DFT results

Within LAK on r²SCAN geometries, a Ga atom (neighbours O at 1.83, 1.90 and 1.92 Å; H at 1.59 Å; nearest metal In at 3.18 Å; 1.59 Å from the defect) at an O vacancy holding two H (charge +2; as one H on metal and a hydroxyl; the missing O was bonded to 1 In and 2 Ga; nearest metals Ga at 2.0 Å, Ga at 2.1 Å, In at 2.4 Å, In at 3.0 Å and Ga at 3.7 Å) in amorphous In-Ga-O with In:Ga = 2:1 (remark: such values missed their lab check; a learned potential made the glass; the sign means little, as η is near 1) is found to have a nuclear quadrupole coupling constant C_Q of ⁷¹Ga of -20.5 MHz and an EFG asymmetry parameter η of 0.99.

Within HSE06 on r²SCAN geometries, a Ga atom (bonded to 4 O; 1.72 Å from the defect) at an O vacancy with two H 3.4 and 5.8 Å away (charge +2; as one H on metal and a hydroxyl; the missing O was bonded to 2 Ga and 1 Zn; the metals nearest to the vacant site are Ga at 1.7 Å, Ga at 2.0 Å, Zn at 2.2 Å, Ga at 3.3 Å and Zn at 3.4 Å) in amorphous Ga-Zn-O with Ga:Zn = 2:1 (remark: such values missed their lab check; a learned potential made the glass; includes a lasting rearrangement of the glass) is found to have a nuclear quadrupole coupling constant C_Q of ⁷¹Ga of -20.9 MHz.